According to r2SCAN+rVV10, the reaction Hf(NMe2)4 → C8H23HfN4* + H* (by C-H scission; Hf(NMe2)4 = tetrakis(dimethylamido)hafnium) at a full inhibitor layer of ethanethiol (bound by EtSH → C2H5S* + ½ H2; 6.1 per nm²), less one molecule per cell, on clean Cu(111) surface (supercell area of 1.48 nm²) (remark: an unconfirmed saddle) has a reacting C···H separation at the transition state of 1.90 Å, a reacting H···Cu separation at the transition state of 1.73 Å and a reacting C···Cu separation at the transition state of 3.11 Å.
At the DFT-HSE06 level, a substitutional nitrogen impurity (N_O) in low-density (5.24 g cm⁻³) amorphous InGaZnO4 (Fermi energy at the conduction band edge, ½N2 and ½O2 reference states, O site formerly bound to Ga (1.83 Å), Zn (1.98 Å), In (2.05 Å)) (remark: a learned potential made the glass; not checked against measurements, and a related check on crystals missed; a single hole may be bound too weakly; one site in one model) shows a defect formation energy E^f[X^q] for q = 0 of 4.60 eV.
According to LAK on r2SCAN geometries, β-Ga2O3 (C2/m) with substitutional Br_O at a concentration of 1.6×10²¹ cm⁻³ (2.78% of O sites) (periodic array of neutral dopants, site beside 3 Ga (1 of them tetrahedral), at the undoped r2SCAN lattice, no spin-orbit coupling) (remark: the same calculation in HSE06 missed its lab check; forms that distort the whole host were lower) has a theoretical change in the gap between the host-like VBM and CBM on doping of -0.067 eV.
At the rev-vdW-DF2//r2SCAN+rVV10 level, bis(cyclopentadienyl)ruthenium adsorbed on a full inhibitor layer of butylphosphonic acid (bound by BuPO3H2 + OH* → PC4H10O3* + H2O; 3.4 per nm²) on OH-terminated amorphous SiO2 (4.1 OH nm⁻²) (supercell area of 1.45 nm²) (remark: not checked against measurements; one patch of a glass that a learned potential made; the slab has a lower form) shows an adsorption energy for molecular (undissociated) adsorption, negative if favorable of -0.73 eV.
At the r2SCAN+rVV10//rev-vdW-DF2 level, MoO2Br2(g) + 5 SiH4(g) → MoSi2(s) + SiBr2(g) + 2 SiO(g) + 10 H2(g) (remark: this method missed its lab check, putting depositions too far uphill) shows a ΔE_el for the reaction of 2.19 eV, a thermodynamic driving force as ΔG of reaction at 200 °C, each gas at 1 bar of -2.07 eV, a thermodynamic driving force as ΔG of reaction at 300 °C, each gas at 1 bar of -2.87 eV and a thermodynamic driving force as ΔG of reaction at 400 °C, each gas at 1 bar of -3.70 eV.
According to DFT-HSE06, O-deficient site (V_O) with added H close to the a-HfO2/a-InGa3Zn2O8 interface (0.7 Å into the a-InGa3Zn2O8 from interface 2) (remark: one site in one model) has an integrated spin density in charge state +1 of 0.00 μ_B, a length of the shortest bond formed by the H atom, with Ga, charge state +1 of 1.655 Å and an intrinsic atomic orbital (IAO) partial charge of H in charge state +1 of -0.26 e.
According to r2SCAN+rVV10, a free-standing (101) film of 5 cation layers cut from tetragonal (P42/nmc) ZrO2 (indexed on a 3.6 × 3.6 × 5.2 Å cell, with 4 HF taken up on each face per 45 Å² cell) (remark: not checked against measurements) has a layer-resolved ECoN averaged over both slab faces, cation layer 1 from the surface of 5.95, a layer-resolved ECoN averaged over both slab faces, cation layer 2 from the surface of 6.5 and a layer-resolved ECoN averaged over both slab faces, cation layer 3 from the surface of 6.5.
According to PBEsol ΔSCF on r2SCAN+rVV10 geometries, an F atom (bonded to Si of the surface; one of 3 alike) of reacted ClF3 (split into Cl (on Si) and 3 × F (on Si)) on NiSi(010) (clean surface, Pnma indexing, b = shortest axis) (surface concentration Γ = 0.89 nm⁻²) (remark: its lab check passed, but had no case like this; the thin slab distorts; the surface is metastable, as it has a lower form; other products may be lower) has a F 1s BE (vs. E_F, one-point calibration to experiment) of 684.85 eV.